First-principles data

With r²SCAN+rVV10, we obtain for cubic hafnium oxide (111) with a lutetium orthovanadate (100) overlayer a work of separation of 1.28 J/m², a shortest distance across of 2.11 Å and an interface dipole of 0.437 eV.